{"compound": "amorphous SiO₂ surface with 4.1 OH groups per nm² after chemisorption of Mo(CO)₆ as Mo(CO)₅* with elimination of CO", "system": "reaction Mo(CO)5* + H2 → Mo(CO)5(H2) (which leaves the surface), 1.45 nm² cell, gas at 10 Pa", "method": "transition-state theory on r²SCAN+rVV10", "remark": "not checked against measurements; one patch of a glass that a learned potential made; the slab has a lower form", "lg(k_des/s⁻¹) for gaseous product desorption, T = 250 °C": 11.3, "log10 of the fraction of impinging molecules that react at 250 °C": -5.0}